HSE06+D3 run on Sn4CdHg3Se8 (space group R3m) finished: mass per unit volume = 6.127 g/cc, average nearest-neighbor distance = 2.660 Å, lattice constant a = 8.382 Å, c lattice constant = 24.33 Å, mean Hg–neighbor distance (4 nearest neighbors) = 2.651 Å, mean Cd–neighbor distance (4 nearest neighbors) = 2.656 Å
DFT (r2SCAN) run on In5GaP4Sb2 (space group Cm) finished: mass per unit volume = 5.069 g/cc, average nearest-neighbor distance = 2.546 Å, lattice constant a = 15.90 Å, cell parameter along the b axis = 4.253 Å, c lattice constant = 10.18 Å, cell angle beta (conventional cell) = 105.9 degrees
DFT (PBEsol) run on Rb4ZnP2 (space group R-3m, No. 166) finished: mass per unit volume = 2.997 g/cc, average nearest-neighbor distance = 2.894 Å, lattice constant a = 5.821 Å, c lattice constant = 26.57 Å, mean Rb–neighbor distance (9 nearest neighbors) = 3.714 Å
DFT (r2SCAN) run on La5NO2Se4 (space group C2/m, No. 12) finished: mass per unit volume = 6.121 g/cc, average nearest-neighbor distance = 2.618 Å, lattice constant a = 16.24 Å, cell parameter along the b axis = 4.163 Å, c lattice constant = 17.31 Å, cell angle beta (conventional cell) = 101.6 degrees
DFT (r2SCAN) run on Mg4La4Bi3SbO2 (space group Amm2, No. 38) finished: mass per unit volume = 7.013 g/cc, average nearest-neighbor distance = 2.625 Å, lattice constant a = 6.440 Å, cell parameter along the b axis = 6.440 Å, c lattice constant = 16.37 Å, mean Sb–neighbor distance (9 nearest neighbors) = 3.195 Å
DFT (r2SCAN) run on CdHgMgO3 (space group Cc, No. 9) finished: mass per unit volume = 7.064 g/cc, average nearest-neighbor distance = 2.050 Å, lattice constant a = 10.64 Å, cell parameter along the b axis = 6.141 Å, c lattice constant = 5.543 Å, cell angle beta (conventional cell) = 90.02 degrees
DFT (r2SCAN) run on Ni4Cu2Ag2InSn3 (space group Imm2) finished: mass per unit volume = 8.371 g/cc, average nearest-neighbor distance = 2.536 Å, lattice constant a = 5.489 Å, cell parameter along the b axis = 8.442 Å, c lattice constant = 8.977 Å, mean In–neighbor distance (6 nearest neighbors) = 2.685 Å
DFT (PBEsol) run on LaCr2SiGeC (space group P4mm, No. 99) finished: mass per unit volume = 6.816 g/cc, average nearest-neighbor distance = 2.270 Å, mean Si–neighbor distance (14 nearest neighbors) = 2.869 Å, mean Ge–neighbor distance (14 nearest neighbors) = 2.893 Å
DFT (r2SCAN) run on TaNb2W13 (space group Amm2, No. 38) finished: mass per unit volume = 17.57 g/cc, average nearest-neighbor distance = 2.751 Å, lattice constant a = 6.381 Å, cell parameter along the b axis = 9.034 Å, c lattice constant = 9.037 Å, mean Ta–neighbor distance (8 nearest neighbors) = 2.779 Å
DFT (r2SCAN) run on MoCu3RuNi3 (space group Pmm2, No. 25) finished: mass per unit volume = 9.770 g/cc, average nearest-neighbor distance = 2.489 Å, lattice constant a = 2.524 Å, cell parameter along the b axis = 8.355 Å, c lattice constant = 4.544 Å, mean Ru–neighbor distance (12 nearest neighbors) = 2.567 Å
DFT (r2SCAN) run on Cd3Hg5Be2S2Te8 (space group Pm, No. 6) finished: mass per unit volume = 6.588 g/cc, average nearest-neighbor distance = 2.634 Å, lattice constant a = 7.645 Å, cell parameter along the b axis = 4.428 Å, c lattice constant = 18.36 Å, cell angle beta (conventional cell) = 97.86 degrees
DFT (r2SCAN) run on Nb10FeCo (space group I4/mmm, No. 139) finished: mass per unit volume = 8.556 g/cc, average nearest-neighbor distance = 2.780 Å, lattice constant a = 4.595 Å, c lattice constant = 19.19 Å, mean Fe–neighbor distance (8 nearest neighbors) = 2.733 Å, mean Co–neighbor distance (8 nearest neighbors) = 2.733 Å